Calculated properties

Within ωB97M-V//ωB97X-D3(BJ), gaseous RuF3⁻ (quintet, anion of: ruthenium trifluoride) is found to have a ΔE(quintet → triplet) excluding zero-point energy of 0.25 eV. Within PBEsol, Co grown pseudomorphically on Ni(110) (remark: the same calculation in r2SCAN+rVV10 missed its lab check on wetting; the program warned about an electronic state) is found to have a formation energy per atom of monolayer 1 relative to the unstrained bulk metal (negative = wetting) of 0.12 eV, a formation energy per atom of monolayer 3 relative to the unstrained bulk metal of 0.00 eV, a surface energy change Δγ at 1 ML, with the film metal referenced to its bulk of 0.22 J/m² and a first-layer binding energy per atom with respect to isolated gas-phase atoms (positive if bound) of 5.70 eV. Within r2SCAN ΔSCF on r2SCAN+rVV10 geometries, an F atom (bonded to Ti, and to Rh of the surface; one of 3 alike) of intact adsorbed TiF4 on clean (111) surface of rhodium (coverage 1.01 per nm²) (remark: not checked against measurements) is found to have a F 1s binding energy plus the adsorbate-free surface's work function minus the 1s binding energy of F bonded to Ti in gaseous TiF₄ of -4.21 eV, an initial-state term of ΔE_B(F 1s) relative to F attached to Ti in TiF₄ gas, after adding the work function Φ of the adsorbate-free surface of -1.14 eV and a core-hole screening part of the F 1s CLS relative to F bonded to Ti in an isolated TiF₄ molecule, with the pre-adsorption surface work function added to the binding energy of -3.07 eV. An O atom (of a hydroxyl; neighbours In at 2.06 Å (which has 4 O), In at 2.30 Å (5 O); H at 0.968 Å; 0.97 Å from the defect) at interstitial H (charge +1; as a hydroxyl; nearest metals In at 2.6 Å, In at 2.6 Å, Zn at 3.7 Å, Zn at 3.7 Å and Zn at 3.8 Å) in amorphous InGaZnO4 of low density (4.75 g/cm³) was studied in LAK on r2SCAN geometries (remark: such values missed their lab check; a learned potential made the glass), where its nuclear quadrupole coupling constant C_Q of ¹⁷O equals 7.48 MHz and its EFG tensor asymmetry equals 0.78. Within HSE06 on r2SCAN geometries, N-doped 4H-SiC (P6₃mc, 1.0×10²¹ cm⁻³, 2.08% of C sites substituted) (periodic array of neutral dopants, site beside 4 Si (quasi-cubic), at the undoped r2SCAN lattice, site symmetry 3m, no spin-orbit coupling) (remark: this method missed its lab check; another form is close in energy, and other methods may prefer it) is found to have a theoretical shift in bandgap energy from the undoped to the doped crystal (host-like band edges) of -0.066 eV. Within PBE0-D3(BJ), the gas-phase reaction TiF4(PMe3) → TiF4 + PMe3 (remark: not checked against measurements) is found to have a BDE_298 of 67.2 kJ/mol and a ΔS of reaction at T = 298 K and p = 1 bar of 143 J/(mol K). An O atom (bonded to 3 In and 1 Zn; 2.84 Å from the defect) at an O vacancy (charge +2; the missing O was bonded to 1 In and 2 Zn; nearest metals Zn at 2.2 Å, In at 2.6 Å, Zn at 2.9 Å, Zn at 3.2 Å and In at 3.2 Å) in amorphous In-Ga-Zn oxide (In:Ga:Zn = 3:1:2) was studied in LAK on r2SCAN geometries (remark: such values missed their lab check; a learned potential made the glass), where its nuclear quadrupole coupling constant C_Q of ¹⁷O equals 3.19 MHz. gaseous EtCpH (10 Pa in 100 Pa of N2, EtCpH: 1-ethylcyclopentadiene) was studied in unimolecular rate theory on ωB97M(2)//PBE0-D3(BJ) (remark: the same calculation in ωB97M-V missed its lab check on main-group rates; faster routes may be missing), where its log k upper limit (base 10, k in s⁻¹) for total one-step unimolecular decomposition at 100 °C equals -23.1, its log k upper limit (base 10, k in s⁻¹) for total one-step unimolecular decomposition at 200 °C equals -14.2, its log k upper limit (base 10, k in s⁻¹) for total one-step unimolecular decomposition at 300 °C equals -8.4, its log k upper limit (base 10, k in s⁻¹) for total one-step unimolecular decomposition at 400 °C equals -4.3 and its lower bound on the temperature at which the total one-step unimolecular decomposition rate reaches 0.01 s⁻¹ equals 475 °C. Within r2SCAN+rVV10, Si₂Cl₆ precursor or reactant on a fluorinated α-Al₂O₃(0001) surface with 15.3 bridging fluorine atoms per nm² (coverage 0.73 per nm², intact) (remark: not checked against measurements) is found to have an E_slab+ads − E_slab − E_ads,free of -0.41 eV. A vacancy of Si next to interstitial H in 4H-SiC (P63mc) (4H polytype, charge -2, spin 1/2, on the quasi-cubic site of Si, about C1 symmetry, nucleus: Si with 4 C at 1.84 to 1.90 Å, 1.84 Å from the atom with the most spin) was studied in HSE06 (remark: the isotropic part lacks core polarization), where its isotropic hyperfine constant a(²⁹Si) equals 31.2 MHz and its anisotropic ²⁹Si hyperfine constant b (A∥ = a + 2b) equals 1.23 MHz. the rupture of the Si–N linkage of Si(NH₂)F₂–N(SiH₃)₂ (a molecular model of silicon nitride) by HF and H₃O⁺ acting together in water (3 further explicit waters, etchant at 1 mol/L, its parts already together, associative path) was studied in ωB97M-V/C-PCM//B3LYP-D4 (remark: this method missed its lab check), where its free energy of the pre-reaction complex with respect to the isolated reactants at 25 °C equals 14.1 kJ/mol, its ΔG_TS1 referenced to the separate reactants (Si–F bond making and H transfer, T = 25 °C) equals 15.0 kJ/mol, its Gibbs free energy of the first intermediate (adduct) relative to the separated reactants at 25 °C equals -33.4 kJ/mol, its ΔG‡(TS2) with respect to the separated reactants for Si–O bond formation at 25 °C equals -18.4 kJ/mol, its second-intermediate free energy referenced to the free reactants (adduct, 25 °C) equals -29.1 kJ/mol and its ΔG(separated reactants → H-transfer TS3) at 25 °C equals -8.8 kJ/mol. Within HSE06-D3(BJ)//r2SCAN+rVV10, gaseous InF(C2H5)2 (remark: only r2SCAN+rVV10 has a lab check's verdict) is found to have a dimerisation energy per dimer formed, with bound dimers negative of -1.94 eV.